DFT results

reaction chain-C6* → CCCC* + C2* on Al-terminated θ-CuAl2(001), chain-C6: a chain of bare carbon atoms by r2SCAN+rVV10//rev-vdW-DF2 (remark: the same calculation in rev-vdW-DF2 missed its lab check; the surface itself rearranges) -> activation energy from the adsorbed reactant 1.48 eV